r2SCAN+U, by a search for non-collinear orders predicts that trigonal Fe3GaO9Sc2 [#165] has a total magnetic moment allowing for noncollinear order of 0.00 μB per formula unit. r2SCAN+U, by a search for non-collinear orders predicts that rhombohedral AlMnO4Sc [#160] has a total magnetic moment allowing for noncollinear order of 0.00 μB per formula unit. r2SCAN+U, by a search for non-collinear orders gives Na3Mn3Si2O10 [Pm] a total magnetic moment allowing for noncollinear order of 0.00 μB per formula unit. r2SCAN+U, by a search for non-collinear orders predicts that trigonal CsFe3O11W2 [#150] has a total magnetic moment allowing for noncollinear order of 0.00 μB per formula unit. r2SCAN+rVV10, by a search for non-collinear orders predicts that rhombohedral MnS [#166] has a total magnetic moment allowing for noncollinear order of 0.00 μB per formula unit. r2SCAN+U, by a search for non-collinear orders gives SrBiMnFeO6 [R3] a total magnetic moment allowing for noncollinear order of 8.00 μB per formula unit. r2SCAN+U, by a search for non-collinear orders gives monoclinic BaO6W2 [#12] a total magnetic moment allowing for noncollinear order of 2.00 μB per formula unit. r2SCAN+U, by a search for non-collinear orders gives hexagonal CoF6Fe [#175] a total magnetic moment allowing for noncollinear order of 0.00 μB per formula unit. r2SCAN+U, by a search for non-collinear orders gives rhombohedral KMoO2 [#166] a total magnetic moment allowing for noncollinear order of 0.00 μB per formula unit. r2SCAN+rVV10, by a search for non-collinear orders predicts that Mn3(P2S6)S [P3m1] has a total magnetic moment allowing for noncollinear order of 0.00 μB per formula unit. r2SCAN, by a search for non-collinear orders gives cubic Mn3N4W [#215] a total magnetic moment allowing for noncollinear order of 0.00 μB per formula unit. r2SCAN, by a search for non-collinear orders predicts that MnCd [Pm-3m] has a total magnetic moment allowing for noncollinear order of 2.62 μB per formula unit. r2SCAN, by a search for non-collinear orders predicts that Hf4Mn3Co2Ga3 [C2/m] has a total magnetic moment allowing for noncollinear order of 3.46 μB per formula unit. r2SCAN, by a search for non-collinear orders predicts that tetragonal GaIrMn [#119] has a total magnetic moment allowing for noncollinear order of 0.00 μB per formula unit. r2SCAN+U, by a search for non-collinear orders gives monoclinic FeLiMnO3 [#8] a total magnetic moment allowing for noncollinear order of 0.00 μB per formula unit. r2SCAN+U, by a search for non-collinear orders gives Fe4Mo2O9 [P-1] a total magnetic moment allowing for noncollinear order of 6.16 μB per formula unit.